Calculated properties

According to SG4, orthorhombic ZnAsTe (Pmn2$_{1}$, No. 31) has a D(E) averaged from about 0.2 eV below to about 0.2 eV above E$_{F}$ of 0.380 states/eV per atom. According to rev-vdW-DF2, LaCu2AsP (I4mm) (on the lattice of LaRu2AsP) has a D(E) averaged from about 0.2 eV below to about 0.2 eV above E$_{F}$ of 0.357 states/eV per atom. According to r²SCAN+rVV10, orthorhombic CuZnAs (Cmcm, No. 63) has a D(E) averaged from about 0.2 eV below to about 0.2 eV above E$_{F}$ of 0.325 states/eV per atom. At the r2SCAN level, rhombohedral Sr$_{2}$MgAl (R3m, No. 160) (on the lattice of Sr2MgZn) shows a D(E) averaged from about 0.2 eV below to about 0.2 eV above E$_{F}$ of 0.929 states/eV per atom, a ⟨v$_{F}$⟩ of 3.603 10⁵ m/s, an unscreened plasma energy averaged over polarisation directions of 3.416 eV, a Drude plasma frequency for light polarized in the basal plane of 3.193 eV, a free-carrier plasma energy in the c direction of 3.822 eV and a direction-averaged resistivity scaling figure of merit (ρ$_{0λ}$) of 18.96 10⁻¹⁶ Ω m². According to vdW-DF3-opt1, tetragonal AgTi$_{4}$ (I4/mmm, No. 139) (on the lattice of AgAl4) has a D(E) averaged from about 0.2 eV below to about 0.2 eV above E$_{F}$ of 1.271 states/eV per atom. At the BEEF-vdW level, cubic PdCu$_{4}$Sb (F-43m, No. 216) (+1.12% shear strain between [001] and [110]) shows a D(E) averaged from about 0.2 eV below to about 0.2 eV above E$_{F}$ of 0.419 states/eV per atom, an E(ε) − E(0) of 0.174 meV per atom and a stress in shear of 0.370 GPa. According to LDA (VWN), tetragonal Ti$_{2}$CuGe (P4/mmm, No. 123) (+0.5% biaxial strain in the (001) plane) has a D(E) averaged from about 0.2 eV below to about 0.2 eV above E$_{F}$ of 1.022 states/eV per atom and a ⟨v$_{F}$⟩ of 2.520 10⁵ m/s. At the MS-B86bl level, trigonal Hf$_{2}$NbC$_{3}$ (P-3m1, No. 164) shows a D(E) averaged from about 0.2 eV below to about 0.2 eV above E$_{F}$ of 0.252 states/eV per atom. At the PBEsol level, cubic Ni$_{4}$AlGe$_{3}$ (Im-3m, No. 229) shows a D(E) averaged from about 0.2 eV below to about 0.2 eV above E$_{F}$ of 0.420 states/eV per atom. At the PBEsol level, tetragonal Ag$_{2}$CuSbTe$_{4}$ (I-42m, No. 121) (+1% uniaxial strain along [100]) shows a D(E) averaged from about 0.2 eV below to about 0.2 eV above E$_{F}$ of 0.445 states/eV per atom, an E(ε) − E(0) of 0.216 meV per atom and an applied uniaxial stress (σ > 0 for tension) of 0.236 GPa. At the optB86b-vdW level, hexagonal Ag$_{3}$Al$_{5}$ (P-6m2, No. 187) (remark: doubtful) shows a D(E) averaged from about 0.2 eV below to about 0.2 eV above E$_{F}$ of 0.345 states/eV per atom. At the HSE06 level, monoclinic Ga$_{2}$AlN$_{2}$Sb (Cm, No. 8) shows a D(E) averaged from about 0.2 eV below to about 0.2 eV above E$_{F}$ of 0.165 states/eV per atom. According to WC, Mg3Zn2Cu (Cmmm) has a D(E) averaged from about 0.2 eV below to about 0.2 eV above E$_{F}$ of 0.290 states/eV per atom. According to SOGGA, tetragonal Hf$_{4}$PtPd (P4/mmm, No. 123) has a D(E) averaged from about 0.2 eV below to about 0.2 eV above E$_{F}$ of 0.537 states/eV per atom. At the rSCAN level, TiAuAl (I4mm) shows a D(E) averaged from about 0.2 eV below to about 0.2 eV above E$_{F}$ of 0.501 states/eV per atom and a ⟨v$_{F}$⟩ of 4.345 10⁵ m/s. According to r2SCAN, trigonal Ta$_{2}$NbWC$_{2}$ (P3m1, No. 156) has a D(E) averaged from about 0.2 eV below to about 0.2 eV above E$_{F}$ of 0.310 states/eV per atom, an unscreened plasma energy averaged over polarisation directions of 4.704 eV, a Drude plasma frequency for light polarized in the basal plane of 4.539 eV, a free-carrier plasma energy in the c direction of 5.018 eV, a direction-averaged resistivity scaling figure of merit (ρ$_{0λ}$) of 14.55 10⁻¹⁶ Ω m² and a basal-plane ρλ of 15.05 10⁻¹⁶ Ω m². At the LDA level, orthorhombic La$_{2}$InSn$_{3}$Al$_{4}$ (Amm2, No. 38) (remark: doubtful) shows a D(E) averaged from about 0.2 eV below to about 0.2 eV above E$_{F}$ of 0.524 states/eV per atom. According to WC, tetragonal Ni$_{2}$AuIn (P4/mmm, No. 123) (remark: doubtful: the average over energy may be far from the value at the Fermi level itself, and can even change the other way) has a D(E) averaged from about 0.2 eV below to about 0.2 eV above E$_{F}$ of 0.357 states/eV per atom. According to HSE12, trigonal CaScCu$_{2}$Ge$_{2}$ (P-3m1, No. 164) has a D(E) averaged from about 0.2 eV below to about 0.2 eV above E$_{F}$ of 0.307 states/eV per atom. According to HSE06, trigonal In$_{3}$NAs$_{2}$ (P3m1, No. 156) (+2% biaxial strain in the (10-10) plane, other dimensions held) has a D(E) averaged from about 0.2 eV below to about 0.2 eV above E$_{F}$ of 0.090 states/eV per atom, an E(ε) − E(0) of 9.431 meV per atom and a half-trace of the in-plane stress tensor (compression negative) of 3.009 GPa. At the TASK level, Ga4PSb3 (P3m1) shows a D(E) averaged from about 0.2 eV below to about 0.2 eV above E$_{F}$ of 0.020 states/eV per atom. At the HSE06 level, tetragonal BaIrGe (P4/nmm, No. 129) (+3% biaxial strain in the (001) plane) (remark: doubtful: it relaxed to a cell whose proportions differ from the given one's by over 8%) shows a D(E) averaged from about 0.2 eV below to about 0.2 eV above E$_{F}$ of 0.635 states/eV per atom, an E(ε) − E(0) of 22.32 meV per atom and a half-trace of the in-plane stress tensor (compression negative) of 3.879 GPa. According to GAM, hexagonal MgNiP (P-6m2, No. 187) has a D(E) averaged from about 0.2 eV below to about 0.2 eV above E$_{F}$ of 0.435 states/eV per atom and a ⟨v$_{F}$⟩ of 6.733 10⁵ m/s. According to r²SCAN+SOC, BaRhSnGe2 (I4mm) (on the lattice of BaNiSnGe2) has a D(E) averaged from about 0.2 eV below to about 0.2 eV above E$_{F}$ of 0.337 states/eV per atom. According to vdW-DF3-opt1, tetragonal WPtCu (I4mm, No. 107) has a D(E) averaged from about 0.2 eV below to about 0.2 eV above E$_{F}$ of 0.496 states/eV per atom and a ⟨v$_{F}$⟩ of 4.691 10⁵ m/s. According to r²SCAN+rVV10, CoPt3 (Pm-3m) (+3% biaxial strain in the (001) plane) (remark: doubtful: the run may have ended in a false, metastable or unconverged electronic or spin state) has a D(E) averaged from about 0.2 eV below to about 0.2 eV above E$_{F}$ of 1.151 states/eV per atom, a ⟨v$_{F}$⟩ of 3.255 10⁵ m/s, a spin polarization near the Fermi level of -46.76 % and a max. atomic spin moment m$_{s}$ of 2.302 μB. In experiments on unstrained CoPt3 (L1_2 ordered, Pm-3m), the ordered moment is 1.64 μB (for Co, bulk, chemically ordered, polarized neutron scattering). At the optB86b-vdW level, monoclinic Sn$_{5}$Pb$_{3}$Si$_{2}$ (Cm, No. 8) (on the lattice of Sn5Ge3Si2) shows a D(E) averaged from about 0.2 eV below to about 0.2 eV above E$_{F}$ of 0.085 states/eV per atom. At the PBEsol level, MoPtNi2 (I4/mmm) shows a D(E) averaged from about 0.2 eV below to about 0.2 eV above E$_{F}$ of 0.798 states/eV per atom, a ⟨v$_{F}$⟩ of 3.476 10⁵ m/s, an arithmetic mean of the Voigt and Reuss shear moduli of 105.6 GPa, a Hill-averaged Young's modulus of 280.3 GPa, an elastic stiffness constant C$_{11}$ of 390.1 GPa and an elastic stiffness constant C$_{12}$ of 226.4 GPa. At the HSE06 level, monoclinic Al$_{2}$BiAsTe$_{4}$ (P2/m, No. 10) shows a D(E) averaged from about 0.2 eV below to about 0.2 eV above E$_{F}$ of 0.345 states/eV per atom. At the r²SCAN+SOC level, Ba2Al3Si (P-6m2) (on the lattice of Ba2Ga3Si) shows a D(E) averaged from about 0.2 eV below to about 0.2 eV above E$_{F}$ of 0.623 states/eV per atom. At the r2SCAN level, Mg2NbPd3 (P4/mmm) (+2% biaxial strain in the (100) plane, other dimensions held) shows a D(E) averaged from about 0.2 eV below to about 0.2 eV above E$_{F}$ of 0.415 states/eV per atom and a half-trace of the in-plane stress tensor (compression negative) of 5.403 GPa. At the WC level, trigonal SrZn$_{2}$Ge$_{2}$ (P-3m1, No. 164) shows a D(E) averaged from about 0.2 eV below to about 0.2 eV above E$_{F}$ of 0.497 states/eV per atom.